Task: estimate the PBE0-D3(BJ)//ωB97X-D3(BJ) result for gaseous Hf(NH2)2(NMe2)2 (name: diamidobis(dimethylamido)hafnium) (remark: not checked against measurements).
Answer: vertical ionization energy 7.47 eV and adiabatic ionization energy 6.85 eV

Q: What does B2GP-PLYP-D3(BJ)//ωB97X-D3(BJ) give for gaseous SnF(NH2)3 (name: triamidofluorotin) (remark: not checked against measurements)?
A: The vertical ionization energy is 10.14 eV, the adiabatic ionization energy is 8.95 eV, the adiabatic electron affinity is 0.50 eV and the anion vertical detachment energy is 2.00 eV.